Calculated properties

Task: estimate the PBEsol on HSE06 geometries result for the Be_Al-Ge_Al associate in wurtzite aluminium nitride (charge state -1, total spin 1/2, point group approx. Cs) (remark: this charge is never the stable one).
Answer: combined contribution of all aluminum atoms to the net spin magnetisation 0.22 electrons, combined contribution of all beryllium atoms to the net spin magnetisation 0.01 electrons, combined contribution of all germanium atoms to the net spin magnetisation 0.22 electrons and combined contribution of all nitrogen atoms to the net spin magnetisation 0.54 electrons

Q: What does HSE06 give for the C_Al-Ga_Al associate in α-aluminium oxide (spin-1 center in the +3 charge state, symmetry close to C1)?
A: The combined contribution of all aluminum atoms to the net spin magnetisation is -0.04 electrons, the combined contribution of all carbon atoms to the net spin magnetisation is 0.00 electrons, the combined contribution of all gallium atoms to the net spin magnetisation is 0.00 electrons and the combined contribution of all oxygen atoms to the net spin magnetisation is 2.04 electrons.